r2SCAN gives the Hg2Te5Zn3(010) surface (Cm) (6.6 Å film) an electron affinity of 3.73 eV. PBEsol predicts that AgGe2In3Y3 (P31m) has a density of states within about 0.4 eV of the Fermi level of 0.455 states/eV per atom. r2SCAN gives Ag2CuVTe4 (P-42m) a lattice constant a of 6.365 Å and a lattice constant c of 5.977 Å. MACE-MPA-0 (machine-learned potential) gives As2Ga5N2Sb (R3m) a formation energy of -0.05 eV per atom. HSE06 predicts that Zr3Ti3Ge2P (P-62m) has a density of states within about 0.4 eV of the Fermi level of 0.287 states/eV per atom. BEEF-vdW gives the At3KRb2(11-20) surface (P-3m1) (10.4 Å film) an electron affinity of 2.67 eV. HSE06 gives B2Rb2Se7 (P-1) a lattice constant a of 7.469 Å, a lattice constant b of 8.961 Å and a lattice constant c of 11.43 Å. PBEsol predicts that the Fe_Pt defect in IrLa3Pt (C2/m) (1 in 6) has a density of states within about 0.4 eV of the Fermi level of 0.734 states/eV per atom. SOGGA gives Pd5Ti3 (P4/mmm) a density of states within about 0.4 eV of the Fermi level of 0.788 states/eV per atom. PBEsol gives BaGeIn (P3m1) a density of states within about 0.2 eV of the Fermi level of 0.471 states/eV per atom and a mean Fermi velocity of 5.449 10⁵ m/s. r2SCAN predicts that the Zn_Al defect in AlSnV6 (Pm-3) (1 in 4) has a substitution energy of 0.57 eV. PBEsol gives GeS (R3m) a lattice constant a of 3.760 Å, a lattice constant c of 9.468 Å, a density of 4.499 g/cm³, a mean distance to the nearest neighbour of 2.556 Å and a shortest distance between two atoms of 2.556 Å. Experimentally, GeS (amorphous) has a density of 3.31 g/cm³ (red-brown form, specific gravity). r2SCAN gives Ag substituting for Cu (next to 3 Au, 5 In and 6 Ni) in Ni5AuCu2In4 (P3m1) (1 in 6) a density of states within about 0.4 eV of the Fermi level of 0.498 states/eV per atom. PET-MAD-S 1.6 (machine-learned potential) predicts that HgPb5Te6 (C2/m) has a volume of 34.1 Å³ per atom. HSE06 predicts that Al3FeSi2Ti3 (P31m) has a density of states within about 0.4 eV of the Fermi level of 0.444 states/eV per atom. r2SCAN+D3(BJ) gives the Na_Pd defect (site 1 of 3) in tetragonal PdS (12.5% Na) (remark: doubtful: the moment doesn't fit the electron count, so bands are partly filled on this k-mesh) a net spin moment of the cell of 0.880 μB and a largest spin moment on one atom of 0.210 μB.